| Compound | Space group | Case | Functional | Theoretical E_g [eV] |
|---|---|---|---|---|
| Tl3In2Cl2Br3 | Cm | +2.4% biaxial strain in the (001) plane, other dimensions held | HSE06 | 2.72 |